Calculated properties

Within PBE, wurtzite ZnSe (P63mc) is found to have a bulk modulus of 57 GPa. When ZnSe (zincblende, F-43m) is measured, the bulk modulus is 62.4 GPa.